Simulation summary

formula & case & functional & remark & change in vacuum level on surface modification, aligned to the potential in the slab interior [eV] \\
\hline
Si(111):H with one H on every top-layer Si atom, after uptake of 2.6 HCl per nm² & 1.15 nm² surface cell & r²SCAN+rVV10 & a rebuilt layer, which a real surface needn't reach; this method missed its lab check on level shifts & 0.38 \\
hydroxylated bixbyite In2O3(111) (3.4 bridging OH/nm²) after adsorption of 3.4 HF/nm² & 1.78 nm² surface cell & rev-vdW-DF2//r²SCAN+rVV10 & a rebuilt layer, which a real surface needn't reach & 1.50 \\
initially bare amorphous HfO2 surface at an adsorbed HF coverage of 10.0 nm⁻² & 1.20 nm² surface cell & HSE06//r²SCAN+rVV10 & a rebuilt layer, which a real surface needn't reach; one patch of a glass that a learned potential made & 0.12 \\
β-Si3N4(0001) with 6.0 OH and 6.0 NH per nm², after replacing 0.7 OH per nm² by F & 1.50 nm² cell & HSE06//r²SCAN+rVV10 & the starting surface has a lower form & -0.04 \\
rearranged variant of OH/a-SiO2 after 0.7 Cl-for-OH substitutions per nm² & 1.45 nm² surface cell & rev-vdW-DF2//r²SCAN+rVV10 & one patch of a glass that a learned potential made & 0.10 \\
bare anatase TiO2(101) after fluorine-for-oxygen substitution (5.2 O nm⁻² replaced, F:O exchange ratio 2:1) & 1.16 nm² surface cell & r²SCAN+rVV10 & - & 1.90 \\
rearranged form of bare β-Ga2O3(010), after replacing 0.7 O per nm² by S & 1.37 nm² surface cell & HSE06//r²SCAN+rVV10 & - & 0.06 \\
hydroxylated m-ZrO2(-111) (4.5 bridging OH nm⁻²) after exchange of 1.5 OH nm⁻² for F & 1.33 nm² surface cell & RPBE//r²SCAN+rVV10 & - & 0.14 \\
germanium (100) surface, initially bare with p(2×2) buckled dimers, with 6.3 × 10¹⁴ O atoms/cm² adsorbed & 1.28 nm² surface cell & rev-vdW-DF2//r²SCAN+rVV10 & a rebuilt layer, which a real surface needn't reach; r2SCAN+rVV10 missed its lab check on level shifts & 0.46 \\